Computed values

Os₂Sm (101̄1) surface (#194), outermost layer half a layer of Os, subsurface SmOs
functional: r2SCAN meta-GGA
E_vac − EF: 3.1 eV